DFT results

ZrSSe, 2D sheet | PET-MAD-S 1.6 (machine-learned potential) | ΔE_f: -1.68 eV per atom
MgCdCo4O6 in P3m1, +2.25% biaxial strain in the (0001) plane | PW91 | total magnetic moment per atom: 1.00 μB per atom
Pt3NiSi4 in Pm, (001) in-plane biaxial strain of -1.2% | MACE-MPA-0 (machine-learned potential) | cell volume per atom: 14.3 Å^3/atom
wurtzite aluminum phosphide | r2SCAN+rVV10 | cell volume per atom: 20.4 Å^3/atom
SnPb3O4 in I4mm, -2.4% biaxial strain in the (001) plane | SCAN | reciprocal of the direction-averaged inverse hole effective mass: 1.211 mₑ
GeTiO3 in Amm2 | GW (G0W0 from PBE) | computed minimum direct band gap: 4.196 eV
NiCo4V9Si8 in Immm | PBE | cell length a: 3.527 Å | lattice parameter b: 8.401 Å | c-axis length: 18.75 Å
Ca2KRbF6 in Fm-3m | r2SCAN+D4 | computed minimum direct band gap: 7.220 eV